Simulation summary

When an O atom (neighbours Zn at 1.83 Å (which has 4 O), Zn at 1.95 Å (4 O), In at 2.13 Å (5 O); 2.4 Å from the defect) at interstitial H (charge -1; as H on metal; nearest metals In at 1.8 Å, In at 1.9 Å, Zn at 2.8 Å, Zn at 3.0 Å and Zn at 3.3 Å) in low-density amorphous InGaZnO₄ (5.24 g/cm³) is calculated with LAK ΔSCF on r2SCAN geometries (remark: not checked against measurements; a learned potential made the glass; usually not the lowest form at this charge; includes a lasting rearrangement of the glass; without the cell's charged background, about 0.2 eV higher per unit of positive charge), the core-level O 1s binding-energy shift (relative to its element's mean in the defect-free film) is -1.13 eV.